Calculated properties

* HfZrO4 [Pc], Ga on Hf's site next to Ti on Hf's site, polar orthorhombic phase, Hf and Zr in alternate (001) planes, charge 0, spin 1/2, about C1 symmetry, nucleus: Ti with 7 O at 1.85 to 2.38 Å, part of the defect, 1.85 Å from the atom with the most spin: DD-PBE0 on HSE06 geometries (remark: a lower, rearranged state exists) net spin on the atom (in its Voronoi cell) -0.033 electrons
* diamond-cubic Ge, substitutional P dopant next to a substitutional Bi dopant, at the measured lattice, charge +1, spin 1/2, about Cs symmetry, nucleus: Ge with 4 Ge at 2.44 to 2.45 Å, 8.35 Å from the atom with the most spin, mean of 2 alike: PBEsol on HSE06 geometries (remark: this charge is never the stable one) net spin on the atom (in its Voronoi cell) 0.017 electrons
* β-Si3N4 [P63/m], B on Si's site next to Ge on Si's site, charge 0, spin 1/2, about Cs symmetry, nucleus: Si with 4 N at 1.73 to 1.76 Å, 3.22 Å from the atom with the most spin, mean of 2 alike: HSE06 net spin on the atom (in its Voronoi cell) 0.000 electrons, net p spin on the atom (in its PAW sphere) -0.001 electrons, net d spin on the atom (in its PAW sphere) 0.001 electrons
* zinc-blende GaP, Cr incorporated on the Ga sublattice, charge 0, spin 3/2, about C3v symmetry, nucleus: Ga with 4 P at 2.35 to 2.36 Å, 3.96 Å from the atom with the most spin, mean of 3 alike: PBEsol on HSE06 geometries net spin on the atom (in its Voronoi cell) 0.025 electrons
* wurtzite AlN [P63mc], Li on Al's site next to Si on Al's site, charge 0, spin 1/2, about C1 symmetry, nucleus: Si with 4 N at 1.71 to 1.80 Å, part of the defect, 3.78 Å from the atom with the most spin: PBEsol on HSE06 geometries net spin on the atom (in its Voronoi cell) 0.000 electrons
* zinc-blende SiGe [F-43m], Nb on Si's site, an ordered alloy, charge 0, spin 1/2, about D2d symmetry, nucleus: Si with 4 Ge at 2.39 to 2.40 Å, 3.97 Å from the atom with the most spin, mean of 8 alike: HSE06 net spin on the atom (in its Voronoi cell) 0.009 electrons, net s spin on the atom (in its PAW sphere) 0.003 electrons, net p spin on the atom (in its PAW sphere) 0.003 electrons
* hexagonal La2O3 [P-3m1], missing O atom next to Al incorporated on the La sublattice, charge +1, spin 1/2, on the O site with 6 La at a mean 2.73 Å, about Cs symmetry, nucleus: La with 7 O at 2.35 to 2.77 Å, 3.82 Å from the atom with the most spin, mean of 2 alike: r2SCAN on HSE06 geometries net spin on the atom (in its Voronoi cell) 0.001 electrons
* monoclinic HfO2, Si incorporated on the Hf sublattice next to La incorporated on the Hf sublattice, charge 0, spin 1/2, about C1 symmetry, nucleus: Hf with 7 O at 2.01 to 2.33 Å, 2.11 Å from the atom with the most spin: HSE06 (remark: a lower, rearranged state exists) net spin on the atom (in its Voronoi cell) -0.003 electrons, net d spin on the atom (in its PAW sphere) -0.003 electrons
* cubic InP [F-43m], missing P atom next to Sn incorporated on the In sublattice, charge +1, spin 1/2, about Cs symmetry, nucleus: P with 4 In at 2.55 to 2.58 Å, 2.55 Å from the atom with the most spin, mean of 2 alike: DD-PBE0 on HSE06 geometries (remark: this charge is never the stable one) net spin on the atom (in its Voronoi cell) 0.050 electrons
* wurtzite GaN, Au incorporated on the Ga sublattice, charge +1, spin 3/2, about C3v symmetry, nucleus: Au with 4 N at 2.12 Å, part of the defect and with the most spin: DD-PBE0 on HSE06 geometries net spin on the atom (in its Voronoi cell) 0.802 electrons
* antiferrodistortive O3SrTi, Cd incorporated on the Ti sublattice, charge -1, spin 1/2, about C1 symmetry, nucleus: Cd with 6 O at 2.14 to 2.22 Å, part of the defect, 4.38 Å from the atom with the most spin: DD-PBE0 on HSE06 geometries (remark: this charge is never the stable one; some of the distortion may be the host's own) net spin on the atom (in its Voronoi cell) 0.030 electrons
* α-Al2O3 [R-3c], Rh on Al's site, charge +2, spin 1, about C1 symmetry, nucleus: Rh with 6 O at 1.84 to 1.98 Å, part of the defect and with the most spin: DD-PBE0 on HSE06 geometries net spin on the atom (in its Voronoi cell) 1.200 electrons
* Si-I, substitutional S dopant next to a substitutional Ge dopant, charge +1, spin 1/2, about C3v symmetry, nucleus: Si with 4 Si at 2.35 to 2.36 Å, 3.65 Å from the atom with the most spin, mean of 3 alike: r2SCAN on HSE06 geometries net spin on the atom (in its Voronoi cell) 0.022 electrons
* baddeleyite (O2Zr), missing O atom next to Nb incorporated on the Zr sublattice, charge 0, spin 1/2, on the O site with 4 Zr at a mean 2.21 Å, about C1 symmetry, nucleus: Zr with 7 O at 2.05 to 2.27 Å, 3.57 Å from the atom with the most spin: DD-PBE0 on HSE06 geometries net spin on the atom (in its Voronoi cell) 0.003 electrons
* 4H-CSi [P63mc], S incorporated on the C sublattice next to S incorporated on the C sublattice, 4H polytype, charge +1, spin 1/2, on the hexagonal site of C and the quasi-cubic site of C, about Cs symmetry, nucleus: Si with 4 C at 1.88 to 1.89 Å, 2.71 Å from the atom with the most spin: DD-PBE0 on HSE06 geometries net spin on the atom (in its Voronoi cell) 0.053 electrons
* HfO4Si [I41/amd], F incorporated on the O sublattice next to Al incorporated on the Si sublattice, charge +1, spin 1/2, about C1 symmetry, nucleus: Si with 4 O at 1.63 Å, 3.28 Å from the atom with the most spin: PBEsol on HSE06 geometries net spin on the atom (in its Voronoi cell) -0.002 electrons